Computed values

DFT-r2SCAN run on half-Heusler HfPtGe [F-43m], +2% biaxial strain in the (110) plane finished: computed smallest direct gap = 1.215 eV
DFT-HSE06 run on AlIn2P3 [I-4m2] finished: computed smallest direct gap = 2.185 eV
HSE06@PBE run on InNaSe2 [R-3m], ε_biax = -3.6% in the (0001) plane, all other strains zero finished: computed smallest direct gap = 2.105 eV
HSE06@PBE run on alpha-KHF2 [I4/mcm], at 4 GPa finished: computed smallest direct gap = 9.897 eV